First-principles data

Formula	Space group	System	Theory	Result
K3Pd3P2	R-3m	-	r2SCAN	volume 23.7 Å³ per atom
CaAgSb	P2_1/m	recoil-free γ-ray resonance absorption by antimony-121	r2SCAN+rVV10	mean isomer shift against InSb 1.49 mm/s
Tl2EuCl8	P2/c	-	r2SCAN+rVV10	sizes of spin moments (with spin-orbit coupling, Eu) 6.59 μB
Mg3NiAg2	P4/mmm	-	r2SCAN	resistivity times mean free path along worst axis 14.5 ×10⁻¹⁶ Ω m²
PtCrTiO6	P4_2nm	-	r2SCAN	shear modulus 99.7 GPa; Young's modulus 264 GPa; Poisson ratio 0.32; density 7.03 g/cm³; hydrostatic bulk modulus 246 GPa; universal anisotropy index 2.3
Ho8CoGa3	P6_3mc	-	r2SCAN	states at the Fermi level 0.050 per eV per atom
Ti3Ta2Al3	Immm	-	r2SCAN	electrons per atom (filled shells, Ti 3d) 2.9; band centre from the Fermi level (filled shells, Ti 3d) -1.49 eV; electrons per atom (filled shells, Ta 5d) 4.1; band centre from the Fermi level (filled shells, Ta 5d) -2.10 eV; electrons per atom (filled shells, Al 3p) 2.4; band centre from the Fermi level (filled shells, Al 3p) -2.96 eV
C9H12O4	P1	-	r2SCAN+rVV10	calculated least direct gap 3.40 eV
Y8P3SeS4	R-3m	-	r2SCAN	reflectance (450 nm) 17 %; reflectance (550 nm) 5 %; reflectance (633 nm) 47 %; reflectance (650 nm) 56 %
Hf5Rh3	P4/mmm	-	r2SCAN	resistivity times mean free path along worst axis 24.5 ×10⁻¹⁶ Ω m²
LaZr4N6	Cmcm	-	r2SCAN	electrons per atom (filled shells, La 5d) 1.4; band centre from the Fermi level (filled shells, La 5d) -4.08 eV; electrons per atom (filled shells, La 4f) 0.2; band centre from the Fermi level (filled shells, La 4f) -3.24 eV; electrons per atom (filled shells, Zr 4d) 2.1; band centre from the Fermi level (filled shells, Zr 4d) -4.55 eV
RbCaZnBr5	C2/c	-	r2SCAN+rVV10	hole mass (along [101]) 1.6 m_e; hole mass (along b) 4.2 m_e; hole mass (at 6° from [10−1]) 4.7 m_e